Computed values

crystal & space group & system & functional & ΔH$_f$ [eV atom⁻¹] & observed \\
\hline
monoclinic BaGeO$_3$ (barium germanate) & P2$_1$ & - & DFT-r2SCAN & -2.48 & - \\
trigonal Ba$_{24}$InSb$_7$(BO$_3$)$_8$ & P$\bar{3}$m1 & - & DFT-r2SCAN & -2.49 & - \\
tetragonal NbGe$_2$ (niobium digermanide) & I4/mmm & no spin & DFT-r2SCAN & -0.25 & NbGe2 (hexagonal, P6222): formation enthalpy -87.1 kJ/mol (298 K, derived from disproportionation temperature and thermodynamic data) \\
trigonal GaAlS$_3$ & P321 & - & r2SCAN+rVV10 & -1.01 & - \\
cubic BaPbAlTaO$_6$ & F$\bar{4}$3m & - & DFT-r2SCAN & -2.87 & - \\
HfTaB3 & Cmcm & - & DFT-r2SCAN & -0.99 & - \\
MgMnO2 & R-3m & - & r2SCAN+U & -2.49 & - \\
Bi2Ti2O7 & Ima2 & - & DFT-r2SCAN & -2.42 & - \\
trigonal LiGaO$_2$ (lithium gallate) & P$\bar{3}$m1 & - & r2SCAN+rVV10 & -2.06 & - \\
Ag2CuAsS4 & I-42m & - & DFT-HSE06 & -0.18 & - \\
tetragonal Mg$_6$Zn$_5$In$_2$Sb$_2$O$_{18}$F$_2$ & I$\bar{4}$ & - & DFT-r2SCAN & -2.22 & - \\
monoclinic MgSc$_7$In$_8$Te$_{16}$ & C2/m & - & r2SCAN+rVV10 & -0.95 & - \\